Within r2SCAN on HSE06 geometries, Zn on the Si site in 4H-carborundum (4H polytype, charge +1, spin 3/2, on the hexagonal site of Si, about C3v symmetry, nucleus: C with 4 Si at 1.88 to 1.90 Å, 2.95 Å from the atom with the most spin, mean of 3 alike) is found to have a net unpaired spin inside the atomic Voronoi polyhedron of 0.048 electrons.